Simulation summary

When Sc6Se2S3 (010) (C2/m) (5.5 Å film) is calculated with hybrid DFT (HSE06), the electron work function is 3.3 eV. We ran DFT (LDA) on In2Au2Sn (010) (P21/m) (7.1 Å film) and found that its electron work function is 4.5 eV.